DFT results

Q: What does DFT-r2SCAN give for an extra Cl atom in amorphous W2C (mean over cells, at the most stable site) (remark: a most stable site has a host atom moved to another place, and a lower one may have been missed; a learned potential made the glass)?
A: The distance from Cl to the nearest host atom is 2.37 Å and the CN of Cl is 5.3.

Task: estimate the DFT-r2SCAN result for an additional Cl atom in a-W<sub>4</sub>N (mean over cells, migration-limiting transition state of the easiest endless route) (remark: a learned potential made the glass).
Answer: distance from Cl to the nearest host atom 2.29 Å and CN of Cl 6